{"compound": "Zr3S4Se2", "space_group": "P3m1", "method": "MS-PBEl", "remark": "doubtful: it includes the strain energy of another functional's geometry", "formation energy [eV per atom]": -1.50}
{"compound": "In2GaAlSe4", "space_group": "C2", "system": "+1.5% biaxial strain in the (001) plane", "method": "MVS", "theoretical VBM–CBM gap [eV]": 1.73}
{"compound": "Au2TaZr5", "space_group": "#115", "method": "HSE06", "wavenumber of the lowest-lying optical phonon at the Brillouin zone centre (negative if imaginary) [cm⁻¹]": 90.43}
{"compound": "MnP-type PtGe", "space_group": "#62", "system": "(001) plane strained biaxially by -1.5%", "method": "r²SCAN", "longest Pt–neighbour distance in the first coordination sphere [Å]": 3.021, "strain along the (001) plane normal [%]": 1.683}
{"compound": "SnGa6ZnN8", "space_group": "#111", "method": "HISS", "theoretical lowest direct band-gap energy E_dir [eV]": 2.888}
{"compound": "delafossite CoPdO2", "space_group": "#166", "system": "at 5 GPa", "method": "SevenNet-l3i5 (machine-learned potential)", "average volume per atom [Å³/atom]": 11.1}
{"compound": "Y2MnNi3Ge4", "space_group": "C222", "method": "PET-OMat-S (machine-learned potential)", "average volume per atom [Å³/atom]": 16.3}
{"compound": "Cu2Nb", "space_group": "#139", "system": "fixed NbPt2 cell", "method": "PET-OMat-S (machine-learned potential)", "wavenumber of the lowest-lying optical phonon at the Brillouin zone centre (negative if imaginary) [cm⁻¹]": 127.7}
{"compound": "CrWSi2C4", "space_group": "#156", "method": "r²SCAN", "theoretical VBM–CBM gap [eV]": 0.00}
{"compound": "V6Mo3Ti2Cr", "space_group": "Immm", "method": "LDA", "remark": "doubtful: it includes the strain energy of another functional's geometry", "mixing enthalpy with respect to Fm-3m V2MoCr and Fm-3m V2MoTi [meV atom⁻¹]": 3.986}
{"compound": "β-Lu2Si2O7", "method": "r²SCAN", "highest Γ-point phonon frequency of the simulation cell [cm⁻¹]": 1107}
{"compound": "Ti2Bi5Se12", "space_group": "C2/m", "method": "PBEsol", "formation energy [eV per atom]": -0.51}
{"compound": "Ga2Ti6As", "space_group": "#189", "method": "HSE06", "density of electronic states g(E) within roughly 0.2 eV on either side of the Fermi level [states/eV per atom]": 0.526}
{"compound": "HfBaAs2", "space_group": "#194", "method": "PBEsol", "density of electronic states g(E) within roughly 0.2 eV on either side of the Fermi level [states/eV per atom]": 0.199, "G_VRH [GPa]": 38.85, "E_Hill [GPa]": 98.36, "elastic stiffness constant C11 [GPa]": 102.0, "elastic stiffness constant C12 [GPa]": 45.28, "elastic stiffness constant C13 [GPa]": 53.08}
{"compound": "Ta7Ti", "space_group": "#123", "system": "fixed TiMo7 cell", "method": "PBEsol", "wavenumber of the lowest-lying optical phonon at the Brillouin zone centre (negative if imaginary) [cm⁻¹]": 100.0}
{"compound": "HgCs2ClBr3", "space_group": "#71", "system": "(100) plane strained biaxially by -0.5%", "method": "r2SCAN+rVV10+SOC", "average volume per atom [Å³/atom]": 37.1}
{"compound": "Cd2Si2P3As", "space_group": "#5", "method": "MACE-MPA-0 (machine-learned potential)", "wavenumber of the lowest-lying optical phonon at the Brillouin zone centre (negative if imaginary) [cm⁻¹]": 60.30}
{"compound": "PdZrGeSi", "space_group": "#31", "method": "r2SCAN+SOC", "average volume per atom [Å³/atom]": 16.6}
{"compound": "BiLa6S12", "space_group": "#148", "method": "BEEF-vdW", "remark": "doubtful", "density of electronic states g(E) within roughly 0.4 eV on either side of the Fermi level [states/eV per atom]": 0.361}
{"compound": "ThSrF6", "space_group": "#225", "method": "HSE06", "Poisson's ratio ν_H in the Hill approximation": 0.337}
{"compound": "Sb4S5", "space_group": "P21", "system": "at 2 GPa", "method": "HSE06+D3(BJ)", "theoretical VBM–CBM gap [eV]": 1.66}
{"compound": "TiWS2Se2", "space_group": "#187", "method": "HSE06+D3(BJ)", "formation energy [eV per atom]": -1.02}
{"compound": "InScCO", "space_group": "#186", "method": "PBEsol on HSE06 bands + spin-orbit coupling", "one-third of the trace of the electron mobility tensor at 300 K [cm² V⁻¹ s⁻¹]": 262.7, "ab-plane electron mobility μ_e at T = 300 K [cm² V⁻¹ s⁻¹]": 186.5, "c-axis electron mobility μ_n (300 K) [cm² V⁻¹ s⁻¹]": 415.1, "orientation-averaged mobility of holes at 300 K [cm² V⁻¹ s⁻¹]": 65.65, "μ_h in the basal plane at 300 K [cm² V⁻¹ s⁻¹]": 83.72, "hole mobility μ_h along [001] at 300 K [cm² V⁻¹ s⁻¹]": 29.52}
{"compound": "PtGeSi", "space_group": "#189", "method": "vdW-DF3-opt1", "formation energy [eV per atom]": -0.14}
{"compound": "NiVCaAs2", "space_group": "#119", "method": "PBEsol", "density of electronic states g(E) within roughly 0.2 eV on either side of the Fermi level [states/eV per atom]": 0.546, "spin polarization around the Fermi energy [%]": 55.52, "G_VRH [GPa]": 28.99, "E_Hill [GPa]": 76.87, "elastic stiffness constant C11 [GPa]": 139.7, "elastic stiffness constant C12 [GPa]": 63.85}
{"compound": "ScGaAlN3", "space_group": "I4mm", "system": "at 7.5 GPa", "method": "PBEsol", "wavenumber of the lowest-lying optical phonon at the Brillouin zone centre (negative if imaginary) [cm⁻¹]": 155.3, "directionally averaged lattice thermal conductivity κ_L at 300 K [W m⁻¹ K⁻¹]": 9.564, "κ_lat ⊥ c at 300 K [W m⁻¹ K⁻¹]": 10.84, "lattice thermal conductivity κ_L along c at 300 K [W m⁻¹ K⁻¹]": 7.018, "directionally averaged lattice thermal conductivity at 300 K without isotope scattering [W m⁻¹ K⁻¹]": 9.587}
{"compound": "CdNa2O2", "space_group": "#139", "method": "PBEsol", "G_VRH [GPa]": 18.25, "E_Hill [GPa]": 48.47, "elastic stiffness constant C11 [GPa]": 76.50, "elastic stiffness constant C12 [GPa]": 18.39, "elastic stiffness constant C13 [GPa]": 22.03}
{"compound": "Cs4Br3I", "space_group": "Cmmm", "method": "PBEsol", "G_VRH [GPa]": 5.30, "E_Hill [GPa]": 13.83, "Poisson's ratio ν_H in the Hill approximation": 0.304, "longitudinal wave speed c_L in a polycrystal [km s⁻¹]": 2.222, "v_t (polycrystal) [km s⁻¹]": 1.178}
{"compound": "PbCoIrMn", "space_group": "#216", "system": "at 12 GPa", "method": "HSE06", "magnetic moment per atom [Bohr magnetons per atom]": 1.40}
{"compound": "HgSe", "space_group": "#154", "system": "-1.5% [1-100] uniaxial strain", "method": "SevenNet-l3i5 (machine-learned potential)", "strain-induced change in total energy [meV atom⁻¹]": 0.211, "tension-positive uniaxial stress [GPa]": -0.152}
{"compound": "Y2AgCu3", "space_group": "P4mm", "method": "PET-OMat-S (machine-learned potential)", "remark": "without LO-TO splitting", "ω_max(Γ) [cm⁻¹]": 193}
{"compound": "CaSrBr4", "space_group": "#65", "method": "r²SCAN", "crystal density [g/cm^3]": 3.396, "average nearest-neighbor distance [Å]": 2.929, "a [Å]": 9.849, "cell length b [Å]": 9.863, "unit cell dimension c [Å]": 4.503, "average Br-site bond length (3 nearest neighbors) [Å]": 2.979}